CrSb$_{2}$F$_{12}$ [P-1, no. 2] | r2SCAN+rVV10 | density: 4.465 g/cm^3 | avg. NN distance r$_{NN}$: 1.910 Å | a: 4.955 Å | b-axis lattice constant: 5.352 Å | c-axis length: 8.465 Å | average Cr-site bond length (6 nearest neighbors): 2.076 Å
HfVO$_{4}$ [Cmmm, no. 65], uniaxial strain ∥ [001]: +2.25%, transverse dimensions constant | PET-OMat-S (machine-learned potential) | energy relative to the unstrained structure: 7.177 meV per atom | σ$_{uniaxial}$ (tensile > 0): 8.829 GPa